Formula  Symmetry  Case  Functional  Remark  Result
ordered AlAs0.25Sb0.75 (11-20) surface  P3m1  4.3 Å slab  HSE06  -  average nearest-neighbour interatomic distance 2.534 Å; slab thickness between the outermost nuclei 2.793 Å; closest atom–atom distance 2.397 Å
CaNNiP (1 0 0) surface  P4/nmm  9.0 Å slab  LDA  doubtful: it includes the strain energy of another functional's geometry  γ_surf 1.57 J/m2
NbPd2  -  thin (010)-oriented layer, approximately 10 Å thick, with Ag on the outermost Pd sites  PBEsol  -  average nearest-neighbour interatomic distance 2.740 Å; geometric thickness (center to center of the outermost atoms) 8.147 Å; minimum distance d_min from a substitution site to any atom in the rest of the slab 2.788 Å
Al2As3In  Cmc2_1  -  HSE06  -  a 12.31 Å; cell parameter along the b axis 7.109 Å; lattice constant c 6.741 Å; ρ_calc 4.433 g/cm3; average nearest-neighbour interatomic distance 2.486 Å; closest atom–atom distance 2.454 Å